hydroxylated wurtzite ZnO(0001) surface with 5.6 OH per nm² in bridge sites, surface Zn atom (bonded to 4 O; 1.3 Å below the adsorbate-free surface's top heavy atom) beside intact adsorbed HCOOH, θ = 0.92 nm⁻²; HSE06 ΔSCF on r2SCAN+rVV10 geometries (remark: the slab has an unscreened polarization field; the slab's own field lowers the top's lines by roughly 0.2 eV against the substrate's; its calibration, in a metal, may not carry over; at best metastable, as a reacted form is lower; a bond of the surface opens); Zn 2p3/2 binding energy (referenced to the vacuum level of the adsorbate-free surface, calibrated to one measured line): 1024.85 eV
wet-chemical oxidation by aqueous ClO⁻ of the Si-H bond in Si(OH)$_3$-H, stepwise oxidation mechanism, 3 additional explicit waters, etchant concentration 1 mol/L; DLPNO-CCSD(T)/CBS//B3LYP-D4 plus ωB97M-V/SMD solvation (remark: this method missed its lab check; only the oxidant's O transfer was searched, and its Cl transfer may be much faster); maximum Gibbs energy rise from the reactants or any minimum to a later transition state at 25 °C: 70.3 kJ mol⁻¹; log₁₀(k$_{TST}$/s⁻¹) per bond (25 °C, [etchant] = 1 M): 0.5